Computed values

With DFT (r2SCAN), we obtain for Zr6C4Sb in Cmcm, no. 63 a permittivity at 633 nm (ε1) of 7.0 and a permittivity at 633 nm (ε2) of 15. Calculations on V4InC2P in P-6m2, no. 187 with DFT (r2SCAN) yield a permittivity at 633 nm (ε1) of 7.9 and a permittivity at 633 nm (ε2) of 20. With r²SCAN+rVV10, we obtain for Cs2NbIBr5 in I4mm, no. 107 a hole mass (in the ab plane) of 2.0 m_e and a hole mass (along c) of 1.6 m_e. Calculations on Ba3CdPtO6 in R-3c, no. 167 with DFT (r2SCAN) yield a mean Bader basin volume (Ba) of 22.9 Å³, a mean Bader basin volume (Cd) of 16.3 Å³, a mean Bader basin volume (Pt) of 12.2 Å³ and a mean Bader basin volume (O) of 13.3 Å³. With DFT (r2SCAN), we obtain for Hf2FeCo in Fm-3m, no. 225 an absorption of a small sphere in water (400 to 700 nm) of 11 μm²/μm³ and an absorption of a small sphere in water (700 to 1350 nm) of 7.0 μm²/μm³. With DFT (r2SCAN), we obtain for Pd9Cu2Te in P4/mmm, no. 123 a calculated band gap with spin-orbit coupling of 0.00 eV. With DFT (r2SCAN), we obtain for Fe3RuPt12 in P4/mmm, no. 123 a formation energy of -0.22 eV per atom. Calculations on Li2ClF in P4/nmm, no. 129 with DFT (r2SCAN) yield a field gradient Vzz (Cl) of -1.01 ×10²¹ V/m², a field gradient's asymmetry (Cl) of 0.00, a quadrupole coupling size (Cl) of 2.00 MHz, a highest NQR line (Cl) of 0.999 MHz, a field gradient Vzz (F) of -0.84 ×10²¹ V/m² and a field gradient's asymmetry (F) of 0.00. Calculations on BaCuRuF7 in Cc with DFT (r2SCAN) yield a formation energy of -2.58 eV per atom. Calculations on Cs2Ag2TiSe4 in C222, no. 21 with r²SCAN+rVV10 yield a mean Bader charge (Cs) of 0.80 e, a mean Bader charge (Ag) of 0.23 e, a mean Bader charge (Ti) of 1.64 e and a mean Bader charge (Se) of -0.92 e. Calculations on Cs2TiBr2F4 in I4/mmm, no. 139 with r²SCAN+rVV10 yield a mean Bader basin volume (Cs) of 36.3 Å³, a mean Bader basin volume (Ti) of 7.2 Å³, a mean Bader basin volume (Br) of 36.0 Å³ and a mean Bader basin volume (F) of 16.4 Å³. Calculations on Sr2Ca2SbAsO in I4mm, no. 107 with r²SCAN+rVV10 shifted to the HSE06 gap yield a refractive index at 589 nm (across c) of 2.99 and a refractive index at 589 nm (along c) of 2.96.